DFT results

| Compound | Space group | Method | Remark | Highest zone-center phonon frequency [cm-1] |
|---|---|---|---|---|
| MgGe4O9 | C2, #5 | DFT (PBEsol) | without LO-TO splitting | 875 |
| GaGeO3 | P-31m | DFT (PBEsol) | without LO-TO splitting | 717 |